Calculated properties

Calculations on a Zn atom (bonded to 4 O; 3.78 Å from the defect) at an O vacancy (charge 0; the missing O was bonded to 2 In, 1 Ga and 1 Zn; nearest metals In at 1.9 Å, Zn at 2.0 Å, Ga at 2.0 Å, In at 2.1 Å and Zn at 3.3 Å) in non-crystalline InGaZnO4 with HSE06 on r²SCAN geometries (remark: such values missed their lab check; a learned potential made the glass) yield a C_Q(⁶⁷Zn) of 30.1 MHz.